crystal; case; theory; result
diamond (carbon); O_C-B_C pair, charge 0, spin 1/2, about Cs symmetry, nucleus: C with 4 C at 1.53 to 1.55 Å, 2.33 Å from the atom with the most spin; HSE06; "isotropic ¹³C hyperfine coupling a 38.3 MHz; axial ¹³C hyperfine coupling b (A∥ = a + 2b) 4.27 MHz; net spin on the atom (in its Voronoi cell) 0.036 electrons; net s spin on the atom (in its PAW sphere) 0.006 electrons; net p spin on the atom (in its PAW sphere) 0.020 electrons"
4H-silicon carbide; complex formed by vanadium substituting for Si and Sc substituting for Si, 4H polytype, charge +1, spin 1/2, on the quasi-cubic site of Si and the quasi-cubic site of Si, about C1 symmetry, nucleus: C with 4 Si at 1.88 to 1.90 Å, 2.81 Å from the atom with the most spin, the higher in isotropic coupling's size of 2 such; DD-PBE0 on HSE06 geometries; "isotropic ¹³C hyperfine coupling a 12.9 MHz; axial ¹³C hyperfine coupling b (A∥ = a + 2b) 8.64 MHz; net spin on the atom (in its Voronoi cell) 0.077 electrons"